Within r2SCAN+rVV10, one Ne atom in normal-density SiO2 continuous random network generated by bond switching (remark: this method missed its lab check on average over such films; the glass is a bond-switching model; in some cells the top is approximate, as no saddle converged) is found to have a permeation energy barrier ΔE_perm (top of the easiest pathway through the glass, with the free gas as zero), median value for 5 cells of 0.10 eV, a permeation barrier including zero-point energy, from the gas phase to the top of the easiest path through the glass (median over 5 cells) of 0.13 eV, an overall diffusion barrier along the optimal minimum-energy path (MEP) through the glass, referenced to the lowest-energy site (5-cell median) of 0.27 eV and a migration energy Em including zero-point energy (highest point of the easiest path across the glass, relative to the most stable site, 5-cell median) of 0.29 eV.